Formula, Symmetry, System, Theory, Remark, E_form [eV]
VB3, "C2/m, No. 12", "neutral vanadium vacancy defect, 24-atom cell, V-rich", r²SCAN, -, 4.84
BaPtIn3, P4/nmm, "neutral Pt vacancy, 30-atom cell, from the pure elements", r²SCAN, -, 1.88
Ti7Co6, "R-3m, No. 166", "neutral interstitial oxygen, 52-atom cell, Co-rich", HSE, doubtful: it includes the strain energy of another functional's geometry, -2.96
K3InBr4, I4/mmm, "neutral Br vacancy (next to 1 In and 5 K), 32-atom cell, from the pure elements", HSE, -, 3.91
Fe5GaAl2, "I4/mmm, No. 139", "neutral aluminum antisite on the gallium site, 32-atom cell, from the pure elements", HSE, doubtful: it includes the strain energy of another functional's geometry, -0.25
In6GaN7, "Imm2, No. 44", "neutral interstitial oxygen, 28-atom cell, from the pure elements", SCAN+rVV10, doubtful: it includes the strain energy of another functional's geometry, 0.16
CdSn7O8, "Amm2, No. 38", "neutral tin vacancy defect (site 3 of 5), 32-atom cell, from the pure elements", r2SCAN+rVV10, doubtful: it includes the strain energy of another functional's geometry, 2.25
Mg2Ga2S5, "P-3m1, No. 164", "neutral interstitial hydrogen, 36-atom cell, from the pure elements", r2SCAN-L, doubtful: it includes the strain energy of another functional's geometry, 1.89